{"formula": "H_i near the o-Hf0.5Zr0.5O2(100)/a-SiO2 interface", "case": "1.8 Å into the amorphous SiO2 from interface 1, bonded to 1 O at charge +1, bonded to 1 Si at charge -1", "xc": "DFT (r2SCAN)", "remark": "one site in one model; its depth differs with its charge; the same calculation in HSE06 missed its lab check", "transition level above valence band of orthorhombic Hf0.5Zr0.5O2 (+1/-1) [eV]": 3.22}
{"formula": "O_i near the o-Hf0.5Zr0.5O2(100)/a-Al2O3 interface", "case": "0.6 Å into the orthorhombic Hf0.5Zr0.5O2 from interface 1, bonded to 1 Hf + 1 O + 1 Zr at charge 0, bonded to 2 Al + 1 Hf + 1 Zr at charge -2", "xc": "hybrid DFT (HSE06)", "remark": "one site in one model; a metastable level; the defect moves or rebonds away from this site; its depth differs with its charge; this method missed its lab check", "transition level above valence band of orthorhombic Hf0.5Zr0.5O2 (-1/-2) [eV]": 2.00, "transition level below conduction band of orthorhombic Hf0.5Zr0.5O2 (-1/-2) [eV]": 3.56, "transition level above valence band of amorphous Al2O3 (-1/-2) [eV]": 1.68, "transition level below conduction band of amorphous Al2O3 (-1/-2) [eV]": 3.75}